## ZrN (zirconium nitride), (10-10) surface slab, about 8 Å thick, with Ti for the outermost Zr
DFT-PBEsol results
work function: 2.63 eV

## Fe3Ni (space group Fm-3m), (110) surface, 4.0 Å film
EAM (force field) results
surface energy: 1.55 J/m²

## hexagonal Na3Sb (space group P63/mmc), (0001) surface, 4.7 Å film
DFT-HSE06 results
electron affinity: 1.96 eV
experiment: Na3Sb (hexagonal, P63/mmc): electron affinity 2.5 eV (n-type photocathode)

## Mo (molybdenum), (110) facet, 20.1 Å film
PW91 results
density of states within about 0.2 eV of the Fermi level: 0.793 states/eV per atom

## AgMgZn (space group Cmcm)
DFT-PBEsol results
formation energy: 0.00 eV per atom

## Ru2IrCuAl4 (space group Pmmm), neutral Al vacancy (next to 4 Cu and 4 Ru), 32-atom cell, from the pure elements
MACE-MPA-0 (machine-learned potential) results
formation energy: 2.79 eV

## Ta8B3C (space group P422)
DFT-r2SCAN results
remark: doubtful: the cell and its end members may not have kept one structure
energy of mixing from Ta2B and Ta2C in the I4/mcm structure: -5.918 meV/atom

## CrAl5 (space group P6322)
TPSS results
density of states within about 0.4 eV of the Fermi level: 0.317 states/eV per atom

## TaVMoO8, freestanding sheet
DFT-r2SCAN results
remark: doubtful
mean distance from V to its nearest neighbour: 1.563 Å

## MoNiP (space group P-62m), Pt dopant on a Ni site, 1 in 9
DFT-PBEsol results
density of states within about 0.4 eV of the Fermi level: 0.646 states/eV per atom

## ordered Hg0.5Zn0.5Se0.5Te0.5 (space group R3m), (11-20) facet, 8.6 Å film
DFT-r2SCAN results
electron affinity: 4.31 eV

## rock-salt lanthanum monoselenide (space group Fm-3m), (001) facet, 15.3 Å film
DFT-PBE results
surface energy: 0.44 J/m²

## CoPd (space group R-3m), (11-20) surface, 9.2 Å film
DFT-PBEsol results
mean distance to the nearest neighbour: 2.480 Å
distance between the film's outermost nuclei: 7.990 Å
shortest distance between two atoms: 2.332 Å

## Fe2P-type dinickel phosphide, (10-10) facet, 15.1 Å film
PET-OMat-S (machine-learned potential) results
surface energy: 1.27 J/m²

## SnSiO4 (space group C2)
r2SCAN+rVV10 results
remark: doubtful: it includes the strain energy of another functional's geometry
formation energy: -2.25 eV per atom

## HfZr2Ti3N6 (space group C2/m), (100) facet, 4.7 Å film
DFT-PBEsol results
surface energy: 2.89 J/m²

## Ga4P3N (space group P-43m)
WC results
remark: doubtful
density of states within about 0.4 eV of the Fermi level: 0.042 states/eV per atom

## SiP (silicon phosphide), freestanding sheet
DFT-HSE06 results
ionization energy: 6.28 eV

## CoNi2Si6 (space group P-3m1)
DFT-PBE results
volume: 13.1 Å³ per atom

## Si4C3Ge (space group Cm), (010) facet, 4.8 Å film
DFT-PBEsol results
mean distance to the nearest neighbour: 1.906 Å
distance between the film's outermost nuclei: 4.645 Å
shortest distance between two atoms: 1.785 Å

## Bi2O2Se (bismuth oxyselenide) (space group I4/mmm), neutral native O interstitial, 25-atom cell
DFT-PBE results
largest shift of a host atom: 0.636 Å

## Pt3Au (space group C2/c), (001) facet, 6.9 Å film
DFT-PBEsol results
work function: 5.85 eV

## ordered CdS0.5Se0.5 (space group R-3m), neutral missing Se atom, 28-atom cell
DFT-PBEsol results
density of states within about 0.4 eV of the Fermi level: 0.117 states/eV per atom

## Co2TaNb5S12 (space group P321)
DFT-PBE results
density of states within about 0.4 eV of the Fermi level: 0.482 states/eV per atom

## marcasite-type iron diselenide, (010) facet, 5.8 Å film
DFT-PBEsol results
remark: doubtful: it includes the strain energy of another functional's geometry
surface energy: 1.19 J/m²

## CsRbF2 (space group R-3m), (11-20) surface, 4.2 Å film
DFT-PBE results
ionization energy: 5.39 eV

## bixbyite indium oxide (space group Ia-3), Ce dopant on an In site (site 2 of 2), 1 in 16
SevenNet-0 (machine-learned potential) results
substitution energy: -4.44 eV

## CdMnSSe (space group R3m), (11-20) surface, 3.8 Å film
DFT-PBEsol results
remark: not the ground state
electron affinity: 4.36 eV

## InTe (indium monotelluride) (space group P63/mmc), freestanding sheet, 2 layers
PBE+D3(BJ) results
electron affinity: 4.09 eV

## Ge3Si4 (space group Cm)
DFT-r2SCAN results
calculated widest gap near the Fermi level: 0.730 eV
calculated gap between filled and empty levels: 0.730 eV

## MoN (molybdenum mononitride) (space group P63/mmc)
RPBE results
density of states within about 0.4 eV of the Fermi level: 0.418 states/eV per atom

## W2S3Se (space group R3m), Cl substituting for S (site 1 of 3), 1 in 12
HSE03 results
calculated widest gap near the Fermi level: 0.560 eV
calculated gap between filled and empty levels: 0.000 eV
net spin moment of the cell: 1 μB
largest spin moment on one atom: 0.266 μB